Simulation summary

## gaseous SeO, name: selenium monoxide
ωB97M-V//ωB97X-D3(BJ) results
Se 4p share of the extra electron's orbital in the relaxed anion: 62 %
O 2p share of the extra electron's orbital in the relaxed anion: 35 %
root-mean-square radius of the extra electron's orbital in the relaxed anion: 1.7 Å

## gaseous SeMe(SH), name: methyl(sulfanyl)selenium
ωB97M-V//ωB97X-D3(BJ) results
Se 4p share of the extra electron's orbital in the relaxed anion: 53 %
S 3p share of the extra electron's orbital in the relaxed anion: 41 %
root-mean-square radius of the extra electron's orbital in the relaxed anion: 2.2 Å

## gaseous SeCl, name: selenium monochloride
ωB97M-V//ωB97X-D3(BJ) results
Se 4p share of the extra electron's orbital in the relaxed anion: 90 %
Cl 3p share of the extra electron's orbital in the relaxed anion: 9 %
root-mean-square radius of the extra electron's orbital in the relaxed anion: 1.6 Å

## gaseous SeEtF, name: ethylfluoroselenium
ωB97M-V//ωB97X-D3(BJ) results
Se 4p share of the extra electron's orbital in the relaxed anion: 73 %
F 2p share of the extra electron's orbital in the relaxed anion: 20 %
root-mean-square radius of the extra electron's orbital in the relaxed anion: 1.8 Å